First-principles data

monoclinic Cu₃Ti₂Ta₂O₁₂ (copper titanium tantalum oxide) (space group C2/m, #12) by r²SCAN -> spin-orbit-corrected cohesive energy E_coh 6.10 eV per atom
orthorhombic Pu-Rh-Hg compound PuRhHg (space group Cmcm, #63) by r²SCAN -> partial DOS of Pu 6d states at EF per eV and Pu atom 0.44, partial DOS of Pu 5f states at EF per eV and Pu atom 2.49, partial DOS of Rh 4d states at EF per eV and Rh atom 0.36, partial DOS of Hg 5d states at EF per eV and Hg atom 0.017
K2TlCrBr6 (space group P21/c) by r²SCAN+U+rVV10 -> net spin moment 0.0 μB/atom
K2SrNpF8 (space group Pmmm) by r²SCAN -> net spin moment 0.2 μB/atom
tetragonal W-Mo-Cr compound WMo₂Cr (space group P4mm, #99) by r²SCAN -> unscreened Drude ħω_p 6.10 eV, lowest principal unscreened plasma frequency 5.91 eV, lowest volume plasmon energy Ep 11.49 eV, solar absorptance of an opaque sample 35 %, VLT (10 nm film) 13 %, width of the energy range where the principal components of Re ε differ in sign 0.00 eV
monoclinic Sc-Ni-Zn compound ScNiZn₁₁ (space group C2/m, #12) by r²SCAN -> second-order elastic constant C11 149 GPa, second-order elastic constant C12 76.2 GPa, second-order elastic constant C13 69.6 GPa, second-order elastic constant C22 161 GPa, second-order elastic constant C23 83.4 GPa, second-order elastic constant C33 169 GPa
YMn2P2 (space group I4/mmm) by r²SCAN -> CIE L* 74, CIELAB a* (+ red, − green) 2, CIELAB b* (+ yellow, − blue) 2, chroma in the CIE L*a*b* colour space 3
MnPt2Au6 (space group C2/m) by r²SCAN -> partial DOS of Mn 3d states at EF per eV and Mn atom 0.16, partial DOS of Pt 5d states at EF per eV and Pt atom 0.33, partial DOS of Au 5d states at EF per eV and Au atom 0.083